DFT results

GeSiC2 in R3m, -3.6% biaxial strain in the (11-20) plane, other dimensions held
functional: PBEsol
average nearest-neighbour interatomic distance: 1.721 Å
shortest C–X distance (X in the first shell): 1.549 Å
distance from C to its farthest first-shell neighbor: 1.549 Å

rhombohedral ordered Sc₀.₅In₀.₅N in R3m, #160, +1.6% (0001) biaxial strain, out-of-plane dimension fixed
functional: PBEsol
average nearest-neighbour interatomic distance: 2.121 Å
shortest N–X distance (X in the first shell): 2.086 Å
distance from N to its farthest first-shell neighbor: 2.187 Å

GaN, -2.25% (0001) biaxial strain, out-of-plane dimension fixed
functional: PBEsol
average nearest-neighbour interatomic distance: 1.914 Å
shortest N–X distance (X in the first shell): 1.914 Å
distance from N to its farthest first-shell neighbor: 1.930 Å

tetragonal AgAlTi in I4mm, #107, with the lattice vectors of TiCuAl
functional: PBEsol
average nearest-neighbour interatomic distance: 2.610 Å
mean bond length between the Ag site and its 12 nearest neighbours: 2.733 Å

Heusler AlRu₂Ti in Fm3̄m, #225, with the lattice vectors of WRu₂Al
functional: PBEsol
average nearest-neighbour interatomic distance: 2.628 Å
mean bond length between the Ti site and its 8 nearest neighbours: 2.628 Å

HgBr2 in R-3m, on the lattice of CdBr2
functional: r2SCAN+D3(BJ)
average nearest-neighbour interatomic distance: 2.818 Å
mean bond length between the Hg site and its 6 nearest neighbours: 2.818 Å

tetragonal CuRuTi₂ in P4/mmm, #123, with the lattice vectors of RuCuAl₂
functional: PBEsol
average nearest-neighbour interatomic distance: 2.569 Å
mean bond length between the Ti site and its 14 nearest neighbours: 2.743 Å

trigonal CHf₂N₂W in P3m1, #156, with the lattice vectors of Nb₂WCN₂
functional: PBEsol
average nearest-neighbour interatomic distance: 2.176 Å
mean bond length between the Hf site and its 6 nearest neighbours: 2.246 Å

tetragonal O₂Os in P4₂/mnm, #136, +3% (001) biaxial strain, out-of-plane dimension fixed
functional: PBEsol
average nearest-neighbour interatomic distance: 1.994 Å
shortest Os–X distance (X in the first shell): 1.994 Å
distance from Os to its farthest first-shell neighbor: 2.023 Å

orthorhombic BrIn in Cmcm, #63, with the lattice vectors of InI
functional: PBEsol
average nearest-neighbour interatomic distance: 2.971 Å
mean bond length between the Br site and its 5 nearest neighbours: 3.285 Å

tetragonal IrSi₃Zr in I4mm, #107, with the lattice vectors of LaIrSi₃
functional: PBEsol
average nearest-neighbour interatomic distance: 2.498 Å
mean bond length between the Zr site and its 17 nearest neighbours: 3.256 Å

cubic CuLi₂Pb in F4̄3m, #216, with the lattice vectors of Li₂CuSn
functional: PBEsol
average nearest-neighbour interatomic distance: 2.691 Å
mean bond length between the Pb site and its 8 nearest neighbours: 2.691 Å